1. tetragonal ordered Mg0.5Zn0.5S [P-4m2, #115], neutral V_{Zn}, under +1.5% of biaxial strain in the (001) plane, 32-atom cell: PBEsol (remark: doubtful: the moment doesn't fit the electron count, so bands are partly filled on this k-mesh) M_tot per cell 1.888 μ_B, highest spin magnetic moment among all atomic sites 0.176 μ_B
2. HfTi4Te10 [P-3m1], As substituting for Te (site 5 of 5), 1 in 30: HISS density of states within about 0.4 eV of the Fermi energy 0.223 states/eV per atom
3. WCl4 [C2/m], neutral Cl interstitial, 40-atom cell, Cl-rich: r2SCAN (remark: doubtful: it includes the strain energy of another functional's geometry) defect formation enthalpy ΔHf 1.27 eV
4. (110)-oriented monoclinic Ga2CuBa8 surface [C2/m, #12], 10.8 Å film: HSE06 density of states within about 0.2 eV of the Fermi energy 1.016 states/eV per atom
5. (010)-oriented monoclinic Cd2Pb2S3Te surface [Cm, #8], 4.1 Å film: GAM conduction band minimum below the vacuum level 2.76 eV
6. V2Mo3 [R-3m], neutral Mo vacancy (next to 4 Mo and 4 V), 35-atom cell: optPBE-vdW density of states within about 0.4 eV of the Fermi energy 0.798 states/eV per atom
7. (100)-oriented tetragonal SnGe2 surface [I-4m2, #119], 6.3 Å film, hydrogen-capped: HSE06 conduction band minimum below the vacuum level 3.45 eV
8. PdAg3 [Pmmn], (100) surface, 9.3 Å film: PET-OMat-S (machine-learned potential) specific surface energy 0.83 J/m^2
9. (11-20)-oriented hexagonal ZnCuAs surface [P6_3mc, #186], 4.1 Å film: r2SCAN conduction band minimum below the vacuum level 5.64 eV
10. (110)-oriented tetragonal ZnLaSi surface [I4_1md, #109], 7.5 Å film: r2SCAN+SOC density of states within about 0.2 eV of the Fermi energy 0.540 states/eV per atom
11. (11-20)-oriented trigonal Al6NiRh3 surface [P3m1, #156], 8.2 Å film: WC work function Φ 4.52 eV
12. tetragonal YLaBC2 [I4mm, #107], neutral La_{Y}, 25-atom cell, from the pure elements: PET-OMAD-S (machine-learned potential) defect formation enthalpy ΔHf 0.39 eV